| crystal | symmetry | case | theory | absorption edge at α = 10 μm⁻¹ [eV] | power reflection coefficient at 589 nm [%] | n(589 nm) | extinction coefficient k at 589 nm | n(193 nm) | extinction coefficient k at 193 nm |
|---|---|---|---|---|---|---|---|---|---|
| NbTlNa2O4 | No. 121 | neutral Ne in an interstitial position, 32-atom simulation cell | r²SCAN | 4.095 | 11.97 | 2.058 | 0.000 | 2.367 | 1.189 |